Calculated properties

* NbGaO4 (No. 65): DFT (PBEsol) (remark: without LO-TO splitting) highest Γ-point phonon frequency 797 cm-1
* Al2InCo (No. 63): DFT (PBEsol) (remark: without LO-TO splitting) highest Γ-point phonon frequency 335 cm-1
* TaW6Ti (P4/mmm): PET-OMat-S (machine-learned potential) (remark: without LO-TO splitting) highest Γ-point phonon frequency 290 cm-1
* In4Cu3Co (No. 123): MACE-MPA-0 (machine-learned potential) (remark: doubtful: it relaxed to a cell whose proportions differ from the given one's by over 8%; without LO-TO splitting) highest Γ-point phonon frequency 156 cm-1
* SrB6 (No. 221), -2.25% [110] uniaxial strain: r2SCAN meta-GGA (remark: without LO-TO splitting) highest Γ-point phonon frequency 1229 cm-1
* ThFe2Si2 (I4/mmm), -3.6% uniaxial strain along [100]: r2SCAN meta-GGA (remark: without LO-TO splitting) highest Γ-point phonon frequency 442 cm-1
* ordered Sn2BTe0.5Se0.5 (No. 187): DFT (PBEsol) (remark: without LO-TO splitting) highest Γ-point phonon frequency 351 cm-1
* ZnPb2Se2Te (No. 119): AM05 (remark: without LO-TO splitting) highest Γ-point phonon frequency 194 cm-1
* Mg2ZnAl2 (P2/m): DFT (PBEsol) (remark: without LO-TO splitting) highest Γ-point phonon frequency 324 cm-1
* Sc2MnCuSi4 (Amm2): SevenNet-l3i5 (machine-learned potential) (remark: without LO-TO splitting) highest Γ-point phonon frequency 386 cm-1
* C3H5AuClN (P21/m), at 0.5 GPa: HSE06+D3(BJ) (remark: without LO-TO splitting) highest Γ-point phonon frequency 3172 cm-1
* XeBr2 (No. 139): rVV10 (remark: without LO-TO splitting) highest Γ-point phonon frequency 261 cm-1